DFT results

According to PBEsol, Ga incorporated on the Be sublattice in alpha-beryllia (charge +1) has a Ga–O interatomic distance (3 closest O neighbours) of 1.80 Å, a stretching force constant between gallium and each of its 3 nearest oxygen atoms of 16.6 eV/Å², a Ga–O distance (4th nearest O atom) of 1.82 Å and a k_stretch(Ga–O) for the 4th nearest O of 14.8 eV/Å². At the HSE06 level, Ga incorporated on the Al sublattice in corundum (aluminium oxide) (neutral) shows a Ga–O interatomic distance (3 closest O neighbours) of 1.89 Å, a stretching force constant between gallium and each of its 3 nearest oxygen atoms of 8.7 eV/Å², a d(Ga–O) for the 4th–6th nearest O atoms of 2.05 Å and a Ga–O stretching force constant for the 4th to 6th nearest O atoms of 1.9 eV/Å². At the r²SCAN level, Ga on Ge's site in rutile GeO2 (P42/mnm) (charge -1) shows a Ga–O interatomic distance (4 closest O neighbours) of 1.94 Å, a stretching force constant between gallium and each of its 4 nearest oxygen atoms of 6.6 eV/Å², a d(Ga–O) for the 5th–6th nearest O atoms of 1.96 Å and a Ga–O stretching force constant for the 5th to 6th nearest O atoms of 5.1 eV/Å².